DFT results

InGaSSe, freestanding sheet by vdW-DF2 (remark: doubtful) => electron affinity 4.32 eV
hexagonal HfZrN$_{2}$ (space group P$\bar{6}$m2) by MACE-MPA-0 (machine-learned potential) => cell volume per atom 12.0 Å3/atom
trigonal Zn$_{2}$SSe (space group P3m1) by r2SCAN meta-GGA => average electron effective mass 0.17 m_e
PdNiSe4 (space group P2/m) by DFT (PBE) => cell volume per atom 19.8 Å3/atom
orthorhombic CoPdSbAs (space group Pmm2) by r2SCAN meta-GGA => DOS near E$_{F}$ (about ±0.4 eV) 0.564 states/eV per atom
MoSe2, sheet, two layers, turned 180°, Se over Se by DFT (PBE) => E$_{vac}$ − E$_{VBM}$ 5.30 eV
orthorhombic Pt$_{2}$GeSi (space group Pmn2$_{1}$) by DFT (PBE) => DOS near E$_{F}$ (about ±0.4 eV) 0.268 states/eV per atom
trigonal MgCdZn$_{2}$Te$_{4}$ (space group P3m1), periodic 1/1 multilayer by DFT (PBE) => computed energy band gap 1.00 eV
GaS, sheet, two layers, parallel, S over Ga by PBE+D3 => electron affinity 3.93 eV
tetragonal Mg$_{2}$CdAsP (space group P$\bar{4}$m2), periodic 4/4 multilayer by DFT (PBEsol) => cell volume per atom 20.3 Å3/atom
antiperovskite Sr$_{3}$SnO (space group Pm$\bar{3}$m) by MACE-MPA-0+D3(BJ) (machine-learned potential) => cell volume per atom 26.5 Å3/atom
WSSe, sheet by vdW-DF (remark: doubtful) => electron affinity 4.54 eV
WSiGe (space group Cmme), 2 + 2 superlattice by r2SCAN+D3(BJ) => DOS near E$_{F}$ (about ±0.4 eV) 0.146 states/eV per atom
trigonal SnGeS$_{2}$Se$_{2}$ (space group P3m1), periodic 1/1 multilayer by PBEsol+D3(BJ) => cell volume per atom 21.0 Å3/atom
orthorhombic ZrTi$_{2}$VSi$_{2}$Ge$_{2}$ (space group Pmmm), periodic 2/2 multilayer by DFT (PBE) => DOS near E$_{F}$ (about ±0.4 eV) 0.628 states/eV per atom
HfZrCN (space group Pm), 2 + 2 superlattice by PET-OMAD-S (machine-learned potential) => compression modulus 231 GPa
Bi$_{2}$Te$_{2}$S, freestanding sheet, bilayer, 180° twist, Te on top of Te by HSE06@PBE => computed energy band gap 1.21 eV
trigonal Al$_{3}$AsSb$_{2}$ (space group P3m1) by PET-OMat-S (machine-learned potential) => cell volume per atom 27.9 Å3/atom
wurtzite ZnSe by BLYP+D3 => average electron effective mass 0.10 m_e; vs lab value: ZnSe (F-43m): electron mass = 0.141 m_e (cyclotron mass at 117 meV photon energy, cyclotron resonance)
Y2TaNbO8 (space group P-4m2), 2 + 2 superlattice by MACE-MPA-0 (machine-learned potential) => formation energy per atom -3.27 eV atom⁻¹
monoclinic BiSbSe$_{3}$ (space group Cc) by GLLB-SC => average electron effective mass 0.30 m_e
trigonal CoNiCu (space group P3m1) by r2SCAN+rVV10 => DOS near E$_{F}$ (about ±0.4 eV) 0.888 states/eV per atom, spin polarization near the Fermi level -67.68 %, largest local spin magnetic moment μ$_{spin}$ 1.888 μB
trigonal ZnCdHg$_{2}$S$_{4}$ (space group P3m1), periodic 2/2 multilayer by Stillinger-Weber (force field) => cell volume per atom 23.6 Å3/atom
tetragonal In$_{4}$P$_{2}$SbAs (space group P$\bar{4}$m2), periodic 2/2 multilayer by r2SCAN meta-GGA => calculated density 5.207 g/cm3, average nearest-neighbor distance 2.621 angstrom, unit-cell edge length a 4.327 angstrom, unit cell dimension c 24.45 angstrom, average distance from As to its 4 nearest neighbors 2.642 angstrom, average distance from Sb to its 4 nearest neighbors 2.778 angstrom
monoclinic Li$_{2}$Mg$_{2}$BiAs (space group P2$_{1}$/m), periodic 2/2 multilayer by DFT (PBE) => computed energy band gap 0.00 eV
Hf3Zr3O2 (space group P312), 2 + 2 superlattice by DFT (PBEsol) => formation energy per atom -1.48 eV atom⁻¹
trigonal Mg$_{2}$LiAu (space group P$\bar{3}$m1), periodic 3/3 multilayer by DFT (PBEsol) => calculated density 5.834 g/cm3, average nearest-neighbor distance 2.776 angstrom, unit-cell edge length a 4.646 angstrom, unit cell dimension c 11.53 angstrom, average distance from Li to its 8 nearest neighbors 2.897 angstrom, average distance from Au to its 8 nearest neighbors 2.825 angstrom
trigonal AlGaN$_{2}$ (space group P$\bar{3}$m1), periodic 2/2 multilayer by DFT (PBE) => cell volume per atom 10.9 Å3/atom
hexagonal HfSiC$_{2}$ (space group P6$_{3}$mc) by DFT (PBEsol) => computed energy band gap 1.01 eV
tetragonal Sc$_{4}$AlGaN$_{6}$ (space group P4/nmm), periodic 2/2 multilayer by SevenNet-0 (machine-learned potential) => formation energy per atom -1.48 eV atom⁻¹
AsSbSe$_{2}$Te, freestanding sheet, bilayer, one layer rotated by 180°, Se directly above Te by r2SCAN meta-GGA (remark: doubtful: the k-points may have missed a band edge, or a crossing of bands) => computed energy band gap 0.66 eV
orthorhombic YNiIr (space group Imma), periodic 1/1 multilayer by DFT (PBEsol) => formation energy per atom -0.66 eV atom⁻¹